Calculated properties

dilead chromate oxide (C2/m) by r²SCAN → net magnetization 0.00 μB/atom
Ba3S2F2 (R-3m) by r2SCAN+rVV10 → heat of formation -3.19 eV per atom